formula & system & functional & remark & In 1s binding energy shift in the initial-state approximation, relative to the In mean in the pristine film [eV] & initial-state In 1s core-level shift (CLS) from the same atom's binding energy in the pristine structure [eV] \\
\hline
amorphous In-Zn mixed oxide with a molar In-to-Zn ratio of 5:1 & In atom (neighbours O at 2.07, 2.11, 2.11, 2.21 and 2.47 Å; nearest metal In at 3.05 Å; 2.14 Å from the defect) at an O vacancy (charge +2; the missing O was bonded to 3 In; nearest metals In at 2.1 Å, In at 2.1 Å, In at 2.7 Å, Zn at 3.0 Å and In at 3.8 Å) & DFT (r2SCAN) & not checked against measurements; a learned potential made the glass; without the cell's charged background, about 0.2 eV higher per unit of positive charge; with the core hole its sign may differ & 0.68 & 0.48 \\